{"formula": "WTiSi₂", "sg": "Imm2", "xc": "HSE06", "electronic density of states near the Fermi level (within about 0.2 eV) [states/eV per atom]": 0.263, "mean magnitude of the group velocity on the Fermi surface [10⁵ m/s]": 6.695}
{"formula": "ordered Zr₃Ga₀.₅Al₀.₅", "sg": "P6̄m2", "xc": "vdW-DF-cx", "electronic density of states near the Fermi level (within about 0.2 eV) [states/eV per atom]": 0.847}
{"formula": "IrPt2Zn", "sg": "P4/mmm", "xc": "SCAN", "electronic density of states near the Fermi level (within about 0.2 eV) [states/eV per atom]": 0.661, "mean magnitude of the group velocity on the Fermi surface [10⁵ m/s]": 5.021}
{"formula": "Pt₆SnSb", "sg": "Fm3̄m", "xc": "r2SCAN", "electronic density of states near the Fermi level (within about 0.2 eV) [states/eV per atom]": 0.414}